First-principles data

scandium copper silicide (ScCuSi) [P63/mmc, hexagonal], biaxially strained by +1.6% in the (0001) plane, cell otherwise fixed by rSCAN -> density of states within about 0.2 eV of the Fermi level 0.380 states/eV per atom, energy relative to the unstrained cell 7.861 meV/atom, mean in-plane stress, positive in tension 4.957 GPa
ZrHf2Se4Te2 [P3m1, trigonal], under 2 GPa pressure by rev-vdW-DF2 -> density of states within about 0.2 eV of the Fermi level 0.248 states/eV per atom
beryllium cadmium zinc telluride (BeCdZn2Te4) [P-4m2, tetragonal] by PET-OMat-S (machine-learned potential) -> lowest optical phonon at the zone centre (negative if imaginary) 37.95 cm⁻¹, mean lattice thermal conductivity at 300 K 5.807 W/(m K), lattice thermal conductivity across the c axis at 300 K 6.648 W/(m K), lattice thermal conductivity along the c axis at 300 K 4.125 W/(m K), mean lattice thermal conductivity at 300 K with a single isotope of each element 5.988 W/(m K)
Zr-Ag compound Zr2Ag3 [P4/nmm, tetragonal], under biaxial strain of +1% in the (100) plane by mBEEF -> density of states within about 0.2 eV of the Fermi level 0.580 states/eV per atom
Cu2ZnGeSe3Te [Cm], on the lattice of Cu2CdGeSe3Te by DFT-HSE06 (remark: doubtful) -> calculated band gap 0.56 eV
Ca2AsH [P-3m1, trigonal] by AFQMC -> cohesive energy 2.891 eV/atom
Ba-Pt compound BaPt3 [R-3m, rhombohedral], uniaxial strain ε = -4.5% along [11-20] by DFT-HSE06 -> volume 23.8 Å³ per atom
ZnBe3SeTe3 [Pm, monoclinic] by DFT-PBEsol (remark: without LO-TO splitting) -> highest zone-center phonon frequency 521 cm⁻¹
ZrTiSe4 [P2/m], -1% uniaxial strain along [010] by optB88-vdW -> density of states within about 0.2 eV of the Fermi level 0.210 states/eV per atom
Ta-W-Mo compound Ta3W2Mo [P3m1, trigonal] by DFT (LDA) -> volume 16.1 Å³ per atom
VGa [Cmcm] by DFT-r2SCAN -> longest distance from V to its first shell of neighbours 2.883 Å
Pd-Au compound Pd3Au [Pmm2, orthorhombic] by EAM (force field) -> energy relative to the Pm-3m structure 7.10 meV/atom